{"formula": "tetragonal BaCaHg2F8", "sg": "No. 119", "xc": "r²SCAN", "Bader partial charge averaged over Ba sites [e]": 1.71, "Bader partial charge averaged over Ca sites [e]": 1.71, "Bader partial charge averaged over Hg sites [e]": 1.36, "Bader partial charge averaged over F sites [e]": -0.77}